## gaseous XeF4, name: xenon tetrafluoride
binary-encounter-Bethe (BEB) theory on Hartree-Fock orbitals with an ωB97M-V threshold results
remark: not checked against measurements
σ_ion (total, electron impact, 15 eV): 0.116 Å²

## gaseous FeF3, name: iron trifluoride
binary-encounter-Bethe (BEB) theory on G0W0 levels//ωB97X-D3(BJ) results
remark: not checked against measurements
σ_ion (total, electron impact, 15 eV): 0.0423 Å²
σ_ion (total, electron impact, 20 eV): 1.07 Å²
σ_ion (total, electron impact, 30 eV): 3.07 Å²
σ_ion (total, electron impact, 50 eV): 5.25 Å²
σ_ion (total, electron impact, 70 eV): 6.21 Å²
σ_ion (total, electron impact, 100 eV): 6.73 Å²